| compound | space group | theory | result |
|---|---|---|---|
| cubic Ne2LuInF6 | Fm-3m, #225 | r²SCAN | crystal density 4.95 g/cm^3; cohesive energy 4.06 eV atom⁻¹ |
| orthorhombic FeSbOF6 | Ima2, #46 | r2SCAN+U | maximum atomic magnetic moment μ_max 4.09 μB; saturation magnetic polarisation Js 0.00 T; lowest energy among non-FM spin configurations, referenced to FM -1 meV per magnetic atom |